Simulation summary

With r2SCAN+rVV10, we obtain for Sn5Ni25CsTe10 [No. 123] an elongation of the equilibrium morphology of 1, a dominant facet family's share of the equilibrium crystal shape (ECS) area of 72 % and a weighted surface energy of the Wulff shape of 0.53 J/m^2.